| Compound | Symmetry | Case | Theory | Remark | Result |
|---|---|---|---|---|---|
| K6Fe2O5 | Cm | neutral K vacancy (4-fold site), 26-atom cell | HLE16 | doubtful | net μ_spin per cell 9.001 μ_B; maximum site-projected spin moment 3.694 μ_B |
| InSiTe3 | P-31m | Bi on the Si site, 25% Bi substitution | r2SCAN+D4 | doubtful | net μ_spin per cell 1 μ_B; maximum site-projected spin moment 0.248 μ_B |
| tetragonal TiPbO3 | P4mm | Rh on the Pb site, 1 out of 8 | PBEsol+SOC | - | net μ_spin per cell 0.932 μ_B; maximum site-projected spin moment 0.673 μ_B; magnitude of the largest atomic orbital magnetic moment 0.538 μ_B |
| Cs4HF3 | Pm-3m | neutral vacant Cs site (next to 6 F), 32 atoms per supercell | r²SCAN | doubtful | net μ_spin per cell 1 μ_B; maximum site-projected spin moment 0.232 μ_B |
| KICl2 | C2/c | neutral Cl vacancy, 32-atom cell | r²SCAN | - | net μ_spin per cell 1 μ_B; maximum site-projected spin moment 0.333 μ_B |
| Zn2Be2MgS5 | R3m | Al on the Zn site (site 2 of 2), 1 out of 6 | HSE | doubtful | net μ_spin per cell 0.000 μ_B; maximum site-projected spin moment 0.000 μ_B |
| MgZn2O3 | P3m1 | Ag substituting for Zn (site 4 of 4), 1 in 16 | r²SCAN | - | net μ_spin per cell 1 μ_B; maximum site-projected spin moment 0.272 μ_B |
| CuH3NCl | I213 | neutral N-on-Cl antisite defect, 48 atoms per supercell | r²SCAN | - | net μ_spin per cell 2 μ_B; maximum site-projected spin moment 1.151 μ_B |
| Mn3NaO6 | C2/m | P on the O site (site 1 of 2), 1 out of 18 | r2SCAN+rVV10 | - | net μ_spin per cell 25 μ_B; maximum site-projected spin moment 2.772 μ_B |
| ordered SrHf0.75Zr0.25O3 | P-1 | As on the O site (site 6 of 6), 1 out of 24 | vdW-DF2 | - | net μ_spin per cell 1.002 μ_B; maximum site-projected spin moment 0.331 μ_B |
| monoclinic WZnO4 | - | La on the W site, 1 out of 4 | HSE | - | net μ_spin per cell 3 μ_B; maximum site-projected spin moment 0.702 μ_B |
| ordered HfSn0.5Ge0.5O4 | Pmmm | neutral vacant Ge site, 48 atoms per supercell | AM05 | - | net μ_spin per cell 3.999 μ_B; maximum site-projected spin moment 0.598 μ_B |